Computed values

crystal	symmetry	functional	formation energy per atom [eV atom⁻¹]
CaY7Ge8Te24	R3	r²SCAN+rVV10	-0.84
Hf1 N4 Rb1 Re1	R-3m	r²SCAN+rVV10	-0.78
B1 Fe4 Pa1	P6/mmm	r²SCAN	-0.12
O5 Ti1 Tl2	Pnma	HSE06+D3	-1.62
Cu3 Ni2 O6 Ta1	C2/m	r²SCAN+U	-1.55
Al2 Ge1 Sc1	I4/mmm	r²SCAN	-0.44
Hf1 S4 Sn1	P2/c	HSE06+D3	-1.09
Cs2ZnHfS4	C2/c	r²SCAN+rVV10	-1.50
Y2Sc2SnSiO	P4/nmm	r²SCAN	-1.31
Sm2Zr2O5SeS	C2/m	r²SCAN	-3.33
TiP2O7	R3	r²SCAN+U+rVV10	-2.70
Gd4 Pb1 Se3	I4/mmm	r²SCAN+rVV10	-1.73